First-principles data

Q: What does r2SCAN-D4//ωB97X-D3(BJ) give for the gas-phase dissociative ionization e⁻ + Zr(iPr)(OMe)3 → Zr(OMe)3 + iPr⁺ + 2 e⁻ (remark: not checked against measurements)?
A: The thermochemical onset at 0 K is 9.82 eV.

Task: estimate the B2GP-PLYP-D3(BJ)//ωB97X-D3(BJ) result for the dissociation of an isolated WO2F2 molecule into WO2F and F⁻ upon capture of a free electron (remark: not checked against measurements).
Answer: thermochemical onset at 0 K 2.75 eV

Task: estimate the r2SCAN-D4//ωB97X-D3(BJ) result for the gas-phase dissociative ionization e⁻ + TeHMe → TeH⁺ + CH3 + 2 e⁻ (remark: not checked against measurements).
Answer: thermochemical onset at 0 K 11.08 eV

Task: estimate the r2SCAN-D4//ωB97X-D3(BJ) result for the gas-phase dissociative electron attachment e⁻ + InCl(OH)2 → InCl(OH)⁻ + OH (remark: not checked against measurements).
Answer: thermochemical onset at 0 K 0.53 eV

Q: What does r2SCAN-D4//ωB97X-D3(BJ) give for the gas-phase ion-pair formation e⁻ + Zn(CH2SiMe3)Cl → ZnCl⁻ + CH2SiMe3⁺ (rearranged) + e⁻ (remark: not checked against measurements)?
A: The thermochemical onset at 0 K is 7.57 eV.

Task: estimate the CCSD(T)//ωB97X-D3(BJ) result for the gas-phase dissociative ionization e⁻ + Te(SiMe3)Cl → TeCl⁺ + SiMe3 + 2 e⁻ (remark: not checked against measurements).
Answer: thermochemical onset at 0 K 11.69 eV

Q: What does ωB97M-V//ωB97X-D3(BJ) give for the gas-phase dissociative electron attachment e⁻ + InMe(acac) → InMe + acac⁻ (acac: acetylacetonato) (remark: not checked against measurements)?
A: The thermochemical onset at 0 K is -0.34 eV.

Task: estimate the PBE0-D3(BJ)//ωB97X-D3(BJ) result for the gas-phase dissociative electron attachment e⁻ + ZnH(OMe) → ZnH + OCH3⁻ (remark: not checked against measurements).
Answer: thermochemical onset at 0 K 2.09 eV

Q: What does ωB97M-V//ωB97X-D3(BJ) give for the gas-phase dissociative electron attachment e⁻ + GeMeF2 → GeF2⁻ + CH3 (remark: not checked against measurements)?
A: The thermochemical onset at 0 K is 0.24 eV.

Task: estimate the B2GP-PLYP-D3(BJ)//ωB97X-D3(BJ) result for the gas-phase dissociative ionization e⁻ + Rh(Me-amd)(CO) → Rh(CO) + Me-amd⁺ (rearranged) + 2 e⁻ (Me-amd: N,N'-dimethylacetamidinato) (remark: not checked against measurements).
Answer: thermochemical onset at 0 K 11.46 eV

Q: What does CCSD(T)//ωB97X-D3(BJ) give for F⁺ fragment ion production via e⁻ + MnO2F → MnO2 + F⁺ + 2e⁻ in the gas phase (remark: not checked against measurements; some of this molecule's thresholds have a large triples correction; a ground state's spin is unsure; spin-contaminated)?
A: The thermochemical onset at 0 K is 21.93 eV.

Task: estimate the PBE0-D3(BJ)//ωB97X-D3(BJ) result for the gas-phase dissociative ionization e⁻ + AlH2(nPr) → AlH(nPr)⁺ + H + 2 e⁻ (remark: not checked against measurements).
Answer: thermochemical onset at 0 K 9.64 eV

Task: estimate the B2GP-PLYP-D3(BJ)//ωB97X-D3(BJ) result for the gas-phase dissociative ionization e⁻ + MgCp(SH) → MgCp + SH⁺ + 2 e⁻ (remark: not checked against measurements).
Answer: thermochemical onset at 0 K 13.88 eV

Q: What does r2SCAN-D4//ωB97X-D3(BJ) give for the gas-phase dissociative ionization e⁻ + Te(iPr)Cl → TeCl⁺ + iPr + 2 e⁻ (remark: not checked against measurements)?
A: The thermochemical onset at 0 K is 10.66 eV.

Task: estimate the B2GP-PLYP-D3(BJ)//ωB97X-D3(BJ) result for the gas-phase dissociative electron attachment e⁻ + Ni(CO)3(CNMe) → Ni(CO)2(CNMe)⁻ + CO (CNMe: methyl isocyanide) (remark: not checked against measurements).
Answer: thermochemical onset at 0 K 1.14 eV

Q: What does ωB97M-V//ωB97X-D3(BJ) give for the gas-phase ion-pair formation e⁻ + TeO2(OH)2 → TeO(OH)2⁺ + O⁻ + e⁻ (remark: not checked against measurements; unsure, as CCSD(T) disagrees)?
A: The thermochemical onset at 0 K is 10.52 eV.

Task: estimate the CCSD(T)//ωB97X-D3(BJ) result for the gas-phase dissociative electron attachment e⁻ + tBuOH → OtBu + H⁻ (parent molecule: tert-butanol) (remark: not checked against measurements).
Answer: thermochemical onset at 0 K 3.80 eV

Q: What does ωB97M-V//ωB97X-D3(BJ) give for the gas-phase ion-pair formation e⁻ + Pt(MeCp) → Pt⁻ + MeCp⁺ + e⁻ (remark: not checked against measurements; a ground state's spin is unsure)?
A: The thermochemical onset at 0 K is 8.60 eV.

Q: What does r2SCAN-D4//ωB97X-D3(BJ) give for Br⁺ fragment ion production via e⁻ + MgBr(OH) → Mg(OH) + Br⁺ + 2e⁻ in the gas phase (remark: not checked against measurements)?
A: The thermochemical onset at 0 K is 15.96 eV.

Q: What does B2GP-PLYP-D3(BJ)//ωB97X-D3(BJ) give for the gas-phase dissociative electron attachment e⁻ + CMe → C⁻ + CH3 (remark: not checked against measurements)?
A: The thermochemical onset at 0 K is 2.43 eV.

Task: estimate the ωB97M-V//ωB97X-D3(BJ) result for the gas-phase ion-pair formation e⁻ + SbF4 → SbF3⁺ + F⁻ + e⁻ (remark: not checked against measurements).
Answer: thermochemical onset at 0 K 10.30 eV

Task: estimate the r2SCAN-D4//ωB97X-D3(BJ) result for dissociative attachment (e + LaF → La + F⁻, gas phase) (remark: not checked against measurements; includes a large, rough spin-orbit shift; an atom's spin-orbit lowering may be too small).
Answer: thermochemical onset at 0 K 3.33 eV

Q: What does ωB97M-V//ωB97X-D3(BJ) give for the EI fragmentation pathway CoO + e⁻ → Co⁺ + O + 2e⁻ (gas phase) (remark: not checked against measurements; unsure, as CCSD(T) disagrees)?
A: The thermochemical onset at 0 K is 11.31 eV.

Q: What does B2GP-PLYP-D3(BJ)//ωB97X-D3(BJ) give for the gas-phase dissociative ionization e⁻ + WO2(NEtMe)2 → WO(NEtMe)2⁺ + O + 2 e⁻ (remark: not checked against measurements)?
A: The thermochemical onset at 0 K is 13.47 eV.

Task: estimate the r2SCAN-D4//ωB97X-D3(BJ) result for dissociative ionization of gas-phase SnH2(CO) by electron impact to give SnH(CO)⁺ + H + 2e⁻ (remark: not checked against measurements).
Answer: thermochemical onset at 0 K 9.80 eV

Task: estimate the PBE0-D3(BJ)//ωB97X-D3(BJ) result for the gas-phase dissociative electron attachment e⁻ + Co(allyl)(CO)3 → Co(allyl)(CO)2⁻ + CO (remark: not checked against measurements; the double hybrid and the other functionals disagree).
Answer: thermochemical onset at 0 K 0.14 eV

Q: What does PBE0-D3(BJ)//ωB97X-D3(BJ) give for PHBr⁻ formation by electron attachment to gas-phase PHBr2 with loss of a neutral bromine atom (remark: not checked against measurements)?
A: The thermochemical onset at 0 K is 1.23 eV.

Task: estimate the B2GP-PLYP-D3(BJ)//ωB97X-D3(BJ) result for the gas-phase dissociative ionization e⁻ + MoO2Cl2(SMe2) → MoO2Cl(SMe2) + Cl⁺ + 2 e⁻ (remark: not checked against measurements).
Answer: thermochemical onset at 0 K 16.45 eV

Task: estimate the PBE0-D3(BJ)//ωB97X-D3(BJ) result for the dissociation of an isolated ZrH2F2 molecule into ZrHF2 and H⁻ upon capture of a free electron (remark: not checked against measurements).
Answer: thermochemical onset at 0 K 2.43 eV

Task: estimate the ωB97M-V//ωB97X-D3(BJ) result for the gas-phase ion-pair formation e⁻ + GaMe2(OPh) → GaMe2⁺ + OPh⁻ + e⁻ (remark: not checked against measurements).
Answer: thermochemical onset at 0 K 7.15 eV

Q: What does r2SCAN-D4//ωB97X-D3(BJ) give for the gas-phase dissociative electron attachment e⁻ + Mn(CO)2 → Mn(CO)⁻ + CO (remark: not checked against measurements)?
A: The thermochemical onset at 0 K is 1.12 eV.

Q: What does r2SCAN-D4//ωB97X-D3(BJ) give for CHF2OCF2⁻ formation by electron attachment to gas-phase CF3OCHF2 with loss of a neutral fluorine atom (parent molecule: difluoromethyl trifluoromethyl ether) (remark: not checked against measurements)?
A: The thermochemical onset at 0 K is 3.43 eV.